Computed values

With DFT (LDA), we obtain for CrZnSSe (Cm) (remark: not the ground state) a density of states within about 0.4 eV of the Fermi energy of 0.544 states/eV per atom and a largest atomic spin magnetic moment of 3.727 μB.